According to PET-OMat-S (machine-learned potential), S2 Se1 Te1 Zn4 (space group Cm, No. 8) (remark: without LO-TO splitting) has a highest zone-center phonon of 281 cm-1.
According to PET-OMAD-S (machine-learned potential), Be2 Li1 Na1 P2 (space group P-3m1, No. 164) (remark: without LO-TO splitting) has a highest zone-center phonon of 662 cm-1.
According to r²SCAN, ordered Cs0.25K0.75Cl (space group Cmmm, No. 65) (+4.5% biaxial strain in (010), no Poisson relaxation) (remark: without LO-TO splitting) has a highest zone-center phonon of 156 cm-1.
According to r2SCAN+D3(BJ), H2 I1 La1 (space group R-3m, No. 166) (+4.5% shear deformation between [11-20] and [1-100]) (remark: without LO-TO splitting) has a highest zone-center phonon of 1070 cm-1.
At the SOGGA level, B1 scandium monosulphide (-2.25% uniaxial strain parallel to [001]) (remark: without LO-TO splitting) shows a highest zone-center phonon of 383 cm-1.
According to rigid-ion Morse (force field), Ni1 O6 Zn5 (space group C2/m, No. 12) (+4.5% shear deformation between [100] and [010]) (remark: without LO-TO splitting) has a highest zone-center phonon of 726 cm-1.
At the N12 level, In1 N4 Sc2 Y1 (space group P2/m, No. 10) (remark: without LO-TO splitting) shows a highest zone-center phonon of 610 cm-1.
According to GGA-PBEsol, ordered Ga0.5Al0.5N (space group Pmmn, No. 59) (+4.5% shear deformation between [010] and [001]) (remark: without LO-TO splitting) has a highest zone-center phonon of 674 cm-1.